Computed values

We ran rVV10 on CuSn3O4 (Pmm2) and found that its near-Fermi-level density of states (DOS, window half-width ≈ 0.2 eV) is 0.215 states/eV per atom, its GH is 21.17 GPa, its VRH Young's modulus is 53.02 GPa and its Hill-averaged Poisson ratio is 0.253.

When TaRuNiAl (P4mm) is calculated with AM05, the near-Fermi-level density of states (DOS, window half-width ≈ 0.2 eV) is 0.832 states/eV per atom and the Fermi velocity averaged over the Fermi surface is 3.427 10⁵ m/s.

When ZrV2N (zirconium vanadium nitride) (P4/nmm) (on the lattice of ZrTa2N) is calculated with HSE06 hybrid DFT, the near-Fermi-level density of states (DOS, window half-width ≈ 0.2 eV) is 0.690 states/eV per atom.

We ran BEEF-vdW on Sr3InO (strontium indium oxide) (Pm-3m) (+1% biaxial strain in the (001) plane) and found that its near-Fermi-level density of states (DOS, window half-width ≈ 0.2 eV) is 0.891 states/eV per atom, its elastic strain energy is 0.357 meV atom⁻¹ and its direction-averaged in-plane stress σip (positive for tension) is 0.276 GPa.

When IrCuZnAl intermetallic (I-4m2) (on the lattice of IrCuZnGa) is calculated with HSE06 hybrid DFT, the near-Fermi-level density of states (DOS, window half-width ≈ 0.2 eV) is 0.236 states/eV per atom and the Fermi velocity averaged over the Fermi surface is 9.033 10⁵ m/s.

We ran DFT (PBEsol) on MnNi3Ga2 (P-3m1) (+1.5% biaxial strain in the (0001) plane, other dimensions held) and found that its near-Fermi-level density of states (DOS, window half-width ≈ 0.2 eV) is 0.608 states/eV per atom, its spin polarization around the Fermi energy is -26.65 %, its maximum site-projected spin moment is 3.345 μB, its elastic strain energy is 6.899 meV atom⁻¹ and its direction-averaged in-plane stress σip (positive for tension) is 5.989 GPa.

We ran LAK on GeSbTe3 (P21/m) (at 2 GPa) (remark: doubtful) and found that its near-Fermi-level density of states (DOS, window half-width ≈ 0.2 eV) is 0.506 states/eV per atom.

We ran WC on MgZr2Zn intermetallic (P4mm) and found that its near-Fermi-level density of states (DOS, window half-width ≈ 0.2 eV) is 0.728 states/eV per atom and its Fermi velocity averaged over the Fermi surface is 3.458 10⁵ m/s.

We ran HSE12 on CdPt5P (cadmium platinum phosphide) (P4/mmm) and found that its near-Fermi-level density of states (DOS, window half-width ≈ 0.2 eV) is 0.272 states/eV per atom.

When TiTaNi2Si2 (Amm2) is calculated with r²SCAN+rVV10, the near-Fermi-level density of states (DOS, window half-width ≈ 0.2 eV) is 0.556 states/eV per atom.

We ran DFT (PBEsol) on Hf3TiCN3 (Pm-3m) and found that its near-Fermi-level density of states (DOS, window half-width ≈ 0.2 eV) is 0.353 states/eV per atom, its GH is 187.8 GPa, its VRH Young's modulus is 460.5 GPa, its C11 is 595.6 GPa, its C12 is 122.6 GPa and its C44 is 160.8 GPa.

When Ti4In3 intermetallic (P6/mmm) is calculated with WC, the near-Fermi-level density of states (DOS, window half-width ≈ 0.2 eV) is 0.550 states/eV per atom.

We ran DFT (PBEsol) on HfTaNbC2 (hafnium tantalum niobium carbide) (Imm2) (+1% biaxial strain in the (001) plane) and found that its near-Fermi-level density of states (DOS, window half-width ≈ 0.2 eV) is 0.321 states/eV per atom, its elastic strain energy is 4.465 meV atom⁻¹ and its direction-averaged in-plane stress σip (positive for tension) is 5.100 GPa.

We ran r²SCAN+SOC on famatinite-type Cu3SbSe4 and found that its near-Fermi-level density of states (DOS, window half-width ≈ 0.2 eV) is 0.253 states/eV per atom.

When Ti2InC (P63/mmc) (+1.2% biaxial strain in the (10-10) plane) is calculated with r2SCAN meta-GGA, the near-Fermi-level density of states (DOS, window half-width ≈ 0.2 eV) is 0.297 states/eV per atom, the elastic strain energy is 4.089 meV atom⁻¹ and the direction-averaged in-plane stress σip (positive for tension) is 3.579 GPa.

When RhP (rhodium phosphide) (P63/mmc) is calculated with DFT-LDA, the near-Fermi-level density of states (DOS, window half-width ≈ 0.2 eV) is 0.578 states/eV per atom and the Fermi velocity averaged over the Fermi surface is 5.708 10⁵ m/s.

We ran HSE06 hybrid DFT on Ni2CuAl intermetallic (P4/mmm) and found that its near-Fermi-level density of states (DOS, window half-width ≈ 0.2 eV) is 0.176 states/eV per atom, its Fermi velocity averaged over the Fermi surface is 6.421 10⁵ m/s, its GH is 78.91 GPa, its VRH Young's modulus is 205.7 GPa, its C11 is 257.9 GPa and its C12 is 104.8 GPa.

We ran DFT (PBEsol) on Mg2NiAg3 intermetallic (R-3m) and found that its near-Fermi-level density of states (DOS, window half-width ≈ 0.2 eV) is 0.450 states/eV per atom, its GH is 34.68 GPa, its VRH Young's modulus is 92.74 GPa, its C11 is 151.8 GPa, its C12 is 78.55 GPa and its C13 is 61.70 GPa.

When BaCaHg2Al2 (P-3m1) is calculated with SCAN, the near-Fermi-level density of states (DOS, window half-width ≈ 0.2 eV) is 0.357 states/eV per atom.

When Pb2AsI (R3m) (on the lattice of Ca2AsI) is calculated with r2SCAN meta-GGA, the near-Fermi-level density of states (DOS, window half-width ≈ 0.2 eV) is 0.034 states/eV per atom.

When Ba2Au (P-3m1) is calculated with HSE06 hybrid DFT, the near-Fermi-level density of states (DOS, window half-width ≈ 0.2 eV) is 0.693 states/eV per atom, the Fermi velocity averaged over the Fermi surface is 4.916 10⁵ m/s, the GH is 5.57 GPa, the VRH Young's modulus is 14.39 GPa, the C11 is 25.42 GPa and the C12 is 8.39 GPa.

When hcp Ti (+2.4% biaxial strain in the (10-10) plane) is calculated with DFT (PBEsol), the near-Fermi-level density of states (DOS, window half-width ≈ 0.2 eV) is 1.208 states/eV per atom, the Fermi velocity averaged over the Fermi surface is 2.593 10⁵ m/s, the elastic strain energy is 12.10 meV atom⁻¹ and the direction-averaged in-plane stress σip (positive for tension) is 4.444 GPa.

We ran HSE06 hybrid DFT on AlGeTe2 (R-3m) and found that its near-Fermi-level density of states (DOS, window half-width ≈ 0.2 eV) is 0.290 states/eV per atom, its Fermi velocity averaged over the Fermi surface is 9.002 10⁵ m/s, its GH is 33.66 GPa, its VRH Young's modulus is 84.58 GPa, its C11 is 97.68 GPa and its C12 is 36.25 GPa.

We ran DFT (PBEsol) on Hf2ZrGa3 intermetallic (Cmmm) (+2.25% biaxial strain in the (001) plane, other dimensions held) and found that its near-Fermi-level density of states (DOS, window half-width ≈ 0.2 eV) is 0.701 states/eV per atom, its elastic strain energy is 14.66 meV atom⁻¹ and its direction-averaged in-plane stress σip (positive for tension) is 5.557 GPa.